Simulation summary

With transition-state theory on rev-vdW-DF2//r2SCAN+rVV10, we obtain for the etch step (*O)3Si(CH3) + HF(g) + H2O(g) → (*O)3SiF + CH4(g) + H2O(g) (HF replacing CH3, with H2O as the proton's relay) on amorphous SiO2 with 4.1 Si-CH3 per nm² (bonded neighbors of one Si in the initial state: O (1.62 Å), O (1.64 Å), O (1.67 Å), C (1.85 Å), lateral cell area 1.45 nm²) (remark: r2SCAN+rVV10 missed its lab check on barriers; a lower path may exist; may include the release of crowding strain; one patch of a glass that a learned potential made; one site of one small amorphous model) a common logarithm of the elementary-step rate constant in s⁻¹ at 25 °C, referenced to the adsorbed state of -25.2, a common logarithm of the elementary-step rate constant in s⁻¹ at 250 °C, referenced to the adsorbed state of -9.8 and a common logarithm of the elementary-step rate constant in s⁻¹ at 600 °C, referenced to the adsorbed state of -1.6.